Computed values

Q: What does r2SCAN+SOC give for Ba₂Sr₂Cu [P4/mmm, tetragonal]?
A: The N(E) within ~0.4 eV of E_F is 1.053 states/eV per atom.